First-principles data

Compound & Space group & Method & Remark & Result \\
\hline
Cu$_9$Mn$_3$Nd$_2$As$_7$ & P$\bar{6}$ & r²SCAN & - & field gradient Vzz (Mn) -1.15 ×10²¹ V/m²; field gradient's asymmetry (Mn) 0.04; quadrupole coupling size (Mn) 9.22 MHz; highest NQR line (Mn) 2.76 MHz \\
Ti3Pt4In & Pmma & r²SCAN & - & formation energy -0.9 eV/atom \\
CuBaRbCl$_4$ & P2$_1$/m & r2SCAN+rVV10 & - & volume 28 Å³/atom \\
AgAlI4 & I-4 & r2SCAN+rVV10 & - & electron effective mass 0.37 m_e \\
YNb$_3$P$_6$O$_{24}$ & R3 & r²SCAN & - & elastic constant (C11) 124 GPa; elastic constant (C12) 30.3 GPa; elastic constant (C13) 40.1 GPa; elastic constant (C33) 62.2 GPa; elastic constant (C44) 48.1 GPa; elastic constant (C14) -13.6 GPa \\
IrFeTlO$_6$ & P312 & r2SCAN+U & - & electrons per atom (filled shells, Tl 6s) 0.8; band centre from the valence band top (filled shells, Tl 6s) -5.97 eV; electrons per atom (filled shells, Tl 6p) 0.6; band centre from the valence band top (filled shells, Tl 6p) -4.36 eV; electrons per atom (filled shells, Fe 3d) 5.6; band centre from the valence band top (filled shells, Fe 3d) -6.08 eV \\
PdNiSc$_4$ & F$\bar{4}$3m & r²SCAN & - & density 4.96 g/cm³ \\
InRhSc & Cmcm & r²SCAN & - & field gradient Vzz (In) -5.74 ×10²¹ V/m²; field gradient's asymmetry (In) 0.82; quadrupole coupling size (In) 107 MHz; highest NQR line (In) 16.8 MHz \\
Heusler LaAu2In & Fm-3m & r²SCAN & metallic, and in good metals electrons carry most of the heat & bulk over shear modulus 7.57; longitudinal sound speed 2.92 km/s; transverse sound speed 0.98 km/s; mean sound speed 1.11 km/s; Debye temperature 116 K; minimum lattice thermal conductivity 0.33 W/(m K) \\
AlAu$_4$Ti & C2/m & r²SCAN & - & mean interband ε2 from 800 to 2500 nm 29 \\
PdNiP & P$\bar{6}$2m & r²SCAN & - & wavelength (dip in reflectance) 530 nm; reflectance (dip in reflectance) 45 % \\
SnPt$_2$Ge$_2$ & C2/m & r²SCAN & - & shear modulus 43.7 GPa; Young's modulus 117 GPa; Poisson ratio 0.34; density 11.5 g/cm³; hydrostatic bulk modulus 123 GPa; universal anisotropy index 1.9 \\